Calculations on a free-standing (100) film of 6 cation layers cut from anatase (I41/amd) TiO2 (bare) with one-shot HSE06 on r2SCAN+rVV10 orbitals and geometries (remark: this method missed its lab check; the k-mesh can miss a band edge) yield an ionization energy from the bulk VBM averaged over both surfaces of 8.13 eV. With r2SCAN+rVV10, we obtain for a slab model of the orthorhombic Pca21 Hf0.5Zr0.5O2 (110) surface (free-standing, 8 cation layers) ([001] polar axis, Hf and Zr on alternating atomic planes, H2O adsorbed on both surfaces at 4 per 37 Å² each) (remark: the same calculation in HSE06 missed its lab check; some molecules are loosely bound and turn easily; sensitive to the arrangement of H; the k-mesh can miss a band edge) an ionization energy from the bulk VBM averaged over both surfaces of 6.79 eV. With r2SCAN+rVV10, we obtain for a slab model of the orthorhombic Pca21 ZrO2 (010) surface (free-standing, 8 cation layers) (c as the polar axis, uptake of 2 H2O per surface in a 27 Å² cell) (remark: the same calculation in HSE06 missed its lab check; sensitive to the arrangement of H; the k-mesh can miss a band edge) an ionization energy from the bulk VBM averaged over both surfaces of 7.19 eV. Calculations on a free-standing (001) slab of monoclinic (P21/c) HfO2 with 6 cation layers (p(1×2) cell, clean slab) with one-shot HSE06 on r2SCAN+rVV10 orbitals and geometries (remark: not checked against measurements; the k-mesh can miss a band edge) yield an average ionization potential of the two surfaces of 8.78 eV, a mean electron affinity of the two faces of 2.90 eV and a computed E_gap (counting any surface states) of 5.88 eV.